Simulation summary

At the PBEsol on r2SCAN+rVV10 geometries level, a shorted metal/AlN/metal structure ((0001)-oriented wurtzite film, Ru(0001) electrodes) (8 cation planes thick, hcp Ru strained to fit the film, abrupt single-domain model, with 1/3 H added for each outermost cation at its top interface, at the bottom electrode) (remark: the same calculation in r2SCAN+rVV10 missed its lab check; sensitive to the k-mesh; includes any change in the interface's bonding) shows an n-type Schottky barrier for P away from the electrode relative to P toward it of -0.24 eV.

At the PBEsol with a finer k-mesh on r2SCAN+rVV10 geometries level, a shorted capacitor of wurtzite Al0.67Sc0.33N (0001) on Pt(111) and under Ti(0001) (8 cation planes thick, ordered alloy with zigzag chains of the rarer cation, fcc Pt and hcp Ti strained to fit the film, single domain, at the bottom electrode) (remark: the same calculation in r2SCAN+rVV10 missed its lab check; an electrode reconstructed; an interface reacted; includes any change in the interface's bonding) shows an n-type Schottky barrier for P away from the electrode relative to P toward it of -0.75 eV.

At the r2SCAN+rVV10 level, ferroelectric orthorhombic (Pca2_1) Hf₀.₅Zr₀.₅O₂(111) sandwiched between short-circuited Ir(111) electrodes (6 cation planes thick, ordered alloy, fcc Ir strained to fit the film, abrupt single-domain model, polarization counted from cubic fluorite, with 1/2 N added for each outermost cation at its top interface, at the top electrode) (remark: this method missed its lab check; includes any change in the interface's bonding) shows an n-type Schottky barrier for P away from the electrode relative to P toward it of 0.53 eV and an effective charge-screening length l_eff of 0.078 Å.

At the RPBE on r2SCAN+rVV10 geometries level, a shorted MFM stack of RuAl(110)/o-Hf₀.₅Zr₀.₅O₂(001) (Pca21)/RuAl(110) (8 cation planes thick, ordered alloy, CsCl-type RuAl strained to fit the film, abrupt single-domain model, polarization counted from cubic fluorite, with 1/2 O removed and 1/2 N added for each outermost cation at its top interface, at the bottom electrode) (remark: the same calculation in r2SCAN+rVV10 missed its lab check; includes any change in the interface's bonding) shows an n-type Schottky barrier for P away from the electrode relative to P toward it of -0.04 eV.

At the r2SCAN+rVV10 level, a shorted capacitor of polar (Pca21) Hf0.5Zr0.5O2 (111) between Re(0001) electrodes (6 cation planes thick, ordered alloy, hcp Re strained to fit the film, abrupt single-domain model, polarization counted from cubic fluorite) (remark: this method missed its lab check; includes any change in the interface's bonding) shows an n-type Schottky barrier for P away from the electrode relative to P toward it of -0.15 eV and an effective charge-screening length l_eff of -0.020 Å.

According to RPBE on r2SCAN+rVV10 geometries, a shorted capacitor of polar (Pca21) ZrO2 (111) between Ru(0001) electrodes (8 cation planes thick, hcp Ru strained to fit the film, abrupt single-domain model, polarization counted from cubic fluorite) (remark: the same calculation in r2SCAN+rVV10 missed its lab check; includes any change in the interface's bonding) has an n-type Schottky barrier for P away from the electrode relative to P toward it of -0.23 eV.

At the PBEsol with a finer k-mesh on r2SCAN+rVV10 geometries level, a shorted metal/Al₀.₆₇Sc₀.₃₃N/metal structure ((0001)-oriented wurtzite film, Ru(0001) electrodes) (8 cation planes thick, ordered alloy with zigzag chains of the rarer cation, hcp Ru strained to fit the film, abrupt single-domain model, with 1/3 N removed for each outermost cation at its top interface, at the top electrode) (remark: the same calculation in r2SCAN+rVV10 missed its lab check; includes any change in the interface's bonding) shows an n-type Schottky barrier for P away from the electrode relative to P toward it of 0.44 eV.

According to LDA on r2SCAN+rVV10 geometries, a CoAl(001)/PbZr₀.₅Ti₀.₅O₃(001)/CoAl(001) capacitor (P4mm film, Co-terminated electrodes) under short-circuit boundary conditions (16 cation planes thick, ending in (Zr,Ti)O2 below and PbO above, ordered alloy, CsCl-type CoAl strained to fit the film, abrupt single-domain model, at the top electrode) (remark: the same calculation in r2SCAN+rVV10 missed its lab check; sensitive to spin; a band edge may be pinned at the Fermi level; a band edge is near the Fermi level in r2SCAN+rVV10, so carriers may spill into the film; includes any change in the interface's bonding) has an n-type Schottky barrier for P away from the electrode relative to P toward it of 0.99 eV.

At the PBEsol on r2SCAN+rVV10 geometries level, a shorted MFM stack of WSi₂(110)/o-ZrO₂(001) (Pca21)/WSi₂(110) (8 cation planes thick, tetragonal WSi2 strained to fit the film, abrupt single-domain model, polarization counted from cubic fluorite) (remark: the same calculation in r2SCAN+rVV10 missed its lab check; the electrode is strained by up to 7.2%; includes any change in the interface's bonding) shows an n-type Schottky barrier for P away from the electrode relative to P toward it of -1.00 eV.

At the LDA on r2SCAN+rVV10 geometries level, a short-circuited TiN(111)/Al₀.₈₆B₀.₁₄N(0001)/TiN(111) capacitor with a wurtzite film and Ti-terminated electrodes (8 cation planes thick, ordered alloy with zigzag chains of the rarer cation, rock-salt TiN strained to fit the film, single domain) (remark: the same calculation in r2SCAN+rVV10 missed its lab check; an interface reacted; includes any change in the interface's bonding) shows an n-type Schottky barrier for P away from the electrode relative to P toward it of -0.38 eV.

At the PBEsol with a finer k-mesh on r2SCAN+rVV10 geometries level, a shorted metal-ferroelectric-metal structure of Pca2_1 Hf₀.₅Zr₀.₅O₂(001) with W(110) as top and bottom electrodes (8 cation planes thick, ordered alloy, bcc W strained to fit the film, abrupt single-domain model, polarization counted from cubic fluorite, with Ti in place of the metal of the electrode's first plane at its top interface, at the top electrode) (remark: the same calculation in r2SCAN+rVV10 missed its lab check; a band edge is near the Fermi level in r2SCAN+rVV10, so carriers may spill into the film; electrons in the film probably pin an interface's barrier; includes any change in the interface's bonding) shows an n-type Schottky barrier for P away from the electrode relative to P toward it of 0.70 eV.